Calculations on AlInCO (space group P3m1) (-1.2% (0001) biaxial strain) with LAK (remark: doubtful: the average over energy may be far from the value at the Fermi level itself, and can even change the other way) yield an electronic density of states near the Fermi level (within about 0.2 eV) of 0.084 states/eV per atom.